Simulation summary

- PtS4Se2SnTi (Cm): r²SCAN+D3(BJ) hole mass (harmonic mean over directions) 0.616 m_e, energy of mixing from Sn2PtS4Se2 and Ti2PtS4Se2 in the Cm structure 15.09 meV/atom